DFT results

a NbRh$_{3}$(110)/ZnSiN$_{2}$(010) Schottky contact was studied in r2SCAN+rVV10 with HSE06 band edges (remark: this method failed a lab check: a barrier's change between two metals on one substrate), where its n-type Schottky barrier equals 2.60 eV and its p-type Schottky barrier equals 2.28 eV.
Within r2SCAN+rVV10 with HSE06 band edges, Ir(111) on SiO2(110) (rutile structure) is found to have an n-type Schottky barrier of 3.30 eV.
Within r2SCAN+rVV10 with HSE06 band edges, a Ti$_{3}$AlC$_{2}$(0001)/HgCdTe$_{2}$(100) [zincblende (110)] Schottky contact (remark: this method failed a lab check: a barrier's change between two metals on one substrate) is found to have an n-type Schottky barrier of -0.51 eV and a p-type Schottky barrier of 0.94 eV.
a Cu$_{2}$GeTe$_{3}$(010)/AgScO$_{2}$(01$\bar{1}$2) Schottky contact was studied in r2SCAN+rVV10 with HSE06 band edges (remark: this method failed a lab check: a barrier's change between two metals on one substrate), where its n-type Schottky barrier equals 1.64 eV and its p-type Schottky barrier equals 1.88 eV.
Within r2SCAN with HSE06 band edges, Ti3Au on InAlAs2(110) (remark: this method failed its lab check) is found to have an n-type Schottky barrier of 0.39 eV and a p-type Schottky barrier of 0.97 eV.
a CoSi(110)/BaSrTi$_{2}$O$_{6}$(100) [perovskite (110)] Schottky contact was studied in r2SCAN+rVV10 with HSE06 band edges (remark: this method failed a lab check: a barrier's change between two metals on one substrate), where its n-type Schottky barrier equals 0.09 eV and its p-type Schottky barrier equals 3.22 eV.
P6/mmm NbB2(0001) on Fdd2 Sr3P4(100) was studied in r2SCAN+rVV10 with HSE06 band edges (remark: this method failed a lab check: a barrier's change between two metals on one substrate), where its n-type Schottky barrier equals 0.59 eV and its p-type Schottky barrier equals 0.91 eV.
Within r2SCAN+rVV10 with HSE06 band edges, an In(101)/NaN$_{3}$(01$\bar{1}$2) Schottky contact (remark: this method failed a lab check: a barrier's change between two metals on one substrate) is found to have an n-type Schottky barrier of 2.60 eV and a p-type Schottky barrier of 2.64 eV.
Within r2SCAN+rVV10 with HSE06 band edges, a TaN(10$\bar{1}$0) (P$\bar{6}$m2)/Li$_{2}$Se(110) Schottky contact (remark: this method failed a lab check: a barrier's change between two metals on one substrate) is found to have an n-type Schottky barrier of 2.74 eV and a p-type Schottky barrier of 0.93 eV.
the interface between YZn$_{12}$ and 6H-SiC(000$\bar{1}$) was studied in r2SCAN with HSE06 band edges (remark: this method failed its lab check), where its n-type Schottky barrier equals 2.51 eV and its p-type Schottky barrier equals 0.40 eV.
the interface between MoNi$_{3}$ and AlGaN$_{2}$(000$\bar{1}$) was studied in r2SCAN with HSE06 band edges (remark: this method failed its lab check), where its n-type Schottky barrier equals 2.39 eV and its p-type Schottky barrier equals 1.79 eV.
the interface between Ru$_{2}$Si and GaN(000$\bar{1}$) was studied in r2SCAN with HSE06 band edges (remark: this method failed its lab check), where its n-type Schottky barrier equals 0.72 eV and its p-type Schottky barrier equals 2.43 eV.
Within r2SCAN+rVV10 with HSE06 band edges, the Cu(111)–SrO(110) interface is found to have an n-type Schottky barrier of 1.85 eV.
the interface between PdCoO$_{2}$ and AlN(0001) was studied in r2SCAN with HSE06 band edges (remark: this method failed its lab check), where its n-type Schottky barrier equals 3.64 eV and its p-type Schottky barrier equals 1.97 eV.
Fm-3m Pb(111) on Fm-3m SnF3(111) was studied in r2SCAN+rVV10 with HSE06 band edges (remark: this method failed a lab check: a barrier's change between two metals on one substrate), where its n-type Schottky barrier equals 1.04 eV and its p-type Schottky barrier equals 2.93 eV.
a Hf$_{3}$Si$_{2}$(100)/La$_{2}$Zr$_{2}$O$_{7}$(110) Schottky contact was studied in r2SCAN+rVV10 with HSE06 band edges (remark: this method failed a lab check: a barrier's change between two metals on one substrate), where its n-type Schottky barrier equals 1.59 eV and its p-type Schottky barrier equals 3.96 eV.
the interface between NbAl$_{3}$ and AlAs(001) was studied in r2SCAN with HSE06 band edges (remark: this method failed its lab check), where its n-type Schottky barrier equals 0.36 eV and its p-type Schottky barrier equals 1.63 eV.
an Ag(100)/BaSe(100) Schottky contact was studied in r2SCAN+rVV10 with HSE06 band edges (remark: this method failed a lab check: a barrier's change between two metals on one substrate), where its n-type Schottky barrier equals 0.61 eV and its p-type Schottky barrier equals 2.06 eV.
Within r2SCAN with HSE06 band edges, VSi2 on Ge(110) is found to have an n-type Schottky barrier of 0.62 eV and a p-type Schottky barrier of 0.03 eV.
the Au(100)–PtSe$_{2}$ monolayer interface was studied in r2SCAN+rVV10 with HSE06 band edges (remark: this method failed a lab check: a barrier's change between two contacts, against spectra), where its n-type Schottky barrier equals 0.89 eV and its p-type Schottky barrier equals 0.851 eV.
Within r2SCAN with hybrid band edges, the Ga$_{0.9}$Sr$_{0.1}$O$_{1.45}$/4H-SiC heterojunction (remark: a learned potential made the glass; this method failed a lab check: barrier for electrons) is found to have an electron barrier height of -0.902 eV.
Within r2SCAN with HSE06 band edges, the interface between PdGa and AlP(110) (remark: this method failed its lab check) is found to have an n-type Schottky barrier of 1.01 eV and a p-type Schottky barrier of 1.25 eV.
the interface between TaS$_{2}$ and 3C-SiC(110) was studied in r2SCAN with HSE06 band edges (remark: this method failed its lab check), where its n-type Schottky barrier equals -0.24 eV and its p-type Schottky barrier equals 2.46 eV.
the interface between CoSi$_{2}$ and Si(001), with H segregated at the interface was studied in r2SCAN with HSE06 band edges (remark: this method failed its lab check), where its n-type Schottky barrier equals 0.58 eV and its p-type Schottky barrier equals 0.53 eV.